Simulation summary

Within ωB97M-V/SMD//B3LYP-D4, the aqueous cleavage of the Si-N bond of Si(NHSiH3)2F-NHSiH3 (a cluster model of silicon nitride) by water (helped by NH4⁺) (3 further explicit waters, etchant at 1 mol/L, associative path) (remark: this method missed its lab check) is found to have a Gibbs free energy at 25 °C of adduct intermediate Int5 referenced to the infinitely separated reactants of 17.8 kJ mol⁻¹, a G$_{rel}$ of the 4th TS (Si–N bond-breaking step, 25 °C, separated reactants as reference) of 24.3 kJ mol⁻¹ and a relative Gibbs energy of the post-reaction complex (25 °C, separated reactants as zero) of -12.6 kJ mol⁻¹.
Within ωB97M-V/SMD//B3LYP-D4, the oxidation of the germanium model compound GeF$_3$–GeH$_3$ at its Ge–Ge bond by the HO$_2$⁻ anion in water (3 extra explicit H2O, [etchant] = 1 M, multistep oxidation pathway) (remark: this method missed its lab check) is found to have a Gibbs free energy at 25 °C of adduct intermediate Int5 referenced to the infinitely separated reactants of 8.2 kJ mol⁻¹, a Gibbs energy of the sixth transition state relative to the separated reactants (Ge-O forms, Ge-Ge breaks and Ge-O breaks, 25 °C) of 21.7 kJ/mol, a Gibbs energy of the sixth intermediate relative to the separated reactants (with the bond broken and nothing in its place, 25 °C) of -67.5 kJ/mol and a relative Gibbs energy of the post-reaction complex (25 °C, separated reactants as zero) of -433.2 kJ mol⁻¹.